[r²SCAN] Ba2MgCdZn2Se6 (C2/m) (remark: without LO-TO splitting): top zone-centre optical mode = 244 1/cm